First-principles data

Q: What does DFT (PBEsol) give for AlIr2Ti (space group I4/mmm, No. 139)?
A: The elastic Debye temperature is 421.6 K.